First-principles data

Crystal  Symmetry  Functional  Computed E_g (direct) [eV]
Ga5Al3P8  R3m  HLE16  2.450
Zr2TiS3Se3  R3, No. 146  MS-B86bl  0.972